At the RPBE//rev-vdW-DF2 level, AlClI* on Al/Ni-terminated NiAl(110) (remark: the same calculation in rev-vdW-DF2 missed its lab check; some starts fell apart, so it may be short-lived) shows a formation energy ΔE_f with respect to solid aluminum and gaseous HCl, HI and H2 of -2.72 eV.
According to scalar-relativistic CCSD(T), a neutral Y atom interacting with a neutral Sb atom in vacuum (lowest electronic state found, head-on collision, by centre-of-mass energy) (remark: not checked against measurements) has a turning-point distance for a collision energy of 3000 eV of 0.4932 Å.
According to HSE06 on r2SCAN geometries, an O atom (neighbours Zn at 1.87 Å (which has 4 O), Zn at 1.93 Å (4 O), In at 2.09 Å (6 O); 2.57 Å from the defect) at interstitial H (charge 0; as H on metal; nearest metals Zn at 1.7 Å, Zn at 1.9 Å, In at 2.7 Å, Ga at 2.9 Å and Ga at 3.1 Å) in a-InGaZnO4 obtained at a quenching rate of 270 K ps⁻¹ (remark: a learned potential made the glass; the structure isn't a minimum in HSE06; this form is never the stable one in HSE06) has a ¹⁷O isotropic hfcc of -14.3 MHz, a principal ¹⁷O HFCC (smallest in magnitude) of 5.9 MHz, a ¹⁷O HFC tensor principal value of intermediate magnitude of 6.1 MHz and a largest-magnitude principal component of the oxygen-17 hyperfine interaction of -55.0 MHz.
At the vdW-DF2 level, benzene adsorbed on Mo(110), with half a layer of O in threefold hollows (2×1) (coverage 0.89 per nm², intact) (remark: not checked against measurements) shows an adsorption energy E_ads (negative = exothermic) of -0.55 eV.
At the HSE06 level, a Zn-on-Si substitution in alpha-quartz silicon dioxide (P3221, No. 154) (net spin 2 μB at charge +2 and 1 μB at charge +1) (remark: it has rearranged away from the named sites; the same atoms are lower as another defect; the spin is unsure; from an extrapolated curve; such values missed their lab check) shows a lattice relaxation energy in charge state +2, starting from the relaxed structure of charge state +1 of 1.38 eV and a dimensionless Huang–Rhys coupling constant S for the defect relaxing in charge state +2 from its charge +1 geometry of 50.
According to ωB97M-V//ωB97X-D3(BJ), gaseous IrMeCl2 (name: dichloro(methyl)iridium) (remark: not checked against measurements) has an ionisation energy (vertical) of 9.45 eV, an electron affinity (vertical) of 2.60 eV, an adiabatic electron affinity EA_ad of 2.83 eV and a VDE of the anion of 2.92 eV.
According to ωB97M-V//r2SCAN+rVV10, trimethoxy(propyl)silane adsorbed on OH- and NH-terminated β-Si3N4(0001) (6.0 OH/nm², 6.0 NH/nm²) (1.50 nm² cell) (remark: not checked against measurements; the slab has a lower form) has an energy of molecular adsorption, with negative values meaning bound of -1.13 eV.
According to HISS, F occupying the oxygen site in amorphous 3:2:1 In-Ga-Zn oxide (at an O site originally bonded to Ga at 1.87 Å, Zn at 2.04 Å, Zn at 2.09 Å, In at 2.10 Å) (remark: a learned potential made the glass; not checked against measurements; one site in one model) has a ΔE_rxn of O vacancy filling (½F2 reference, charge 0 → +1, E_F = E_C, negative when favored) of -4.59 eV and a ΔE_rxn of O vacancy filling (½F2 reference, charge +2 → +1, E_F = E_C, negative when favored) of -5.13 eV.